Calculations on monoclinic MoTe2O7 [P2_1/c, no. 14] with r²SCAN+rVV10 yield a bulk modulus B of 39 GPa.

With r2SCAN, we obtain for rhombohedral ThLaB4C2 [R-3m, no. 166] a bulk modulus B of 160 GPa.

Calculations on orthorhombic ordered CdSe0.75S0.25 [Pmn2_1, no. 31] with r2SCAN yield a bulk modulus B of 53 GPa.

With r²SCAN+U, we obtain for rock-salt manganese(II) oxide a bulk modulus B of 161 GPa. Experiment gives it a bulk modulus of 151.6 GPa (rock salt, 280 K, adiabatic, pulse ultrasonics).

With r2SCAN, we obtain for RuBe5 [F-43m] a bulk modulus B of 168 GPa.

Calculations on hexagonal SnPdSc [P-62c, no. 190] with r2SCAN yield a bulk modulus B of 114 GPa.

Calculations on Na2CdO2 [C2/c] with r2SCAN yield a bulk modulus B of 60 GPa.

Calculations on rhombohedral Mg3CaTe4 [R-3m, no. 166] with r2SCAN yield a bulk modulus B of 47 GPa.